Calculated properties

Task: estimate the vdW-DF2 result for HfI4 on an otherwise clean Mo(110) surface (molecularly adsorbed at 0.89 per nm²) (remark: partly dissociated, with a bond stretched by over 18%).
Answer: min. d(Hf–Mo), adsorbate Hf to surface Mo 2.81 Å